Calculated properties

Crystal	System	Theory	Remark	Isotropic ¹³⁹La hyperfine coupling a [MHz]	Axial ¹³⁹La hyperfine coupling b (A∥ = a + 2b) [MHz]
hexagonal La2O3	Sb_La defect, charge +1, spin 1/2, about C3v symmetry, nucleus: La with 7 O at 2.34 to 2.66 Å, 3.65 Å from the atom with the most spin, mean of 3 alike	PBEsol on HSE06 geometries	this charge is never the stable one; the isotropic part lacks core polarization	10.7	0.89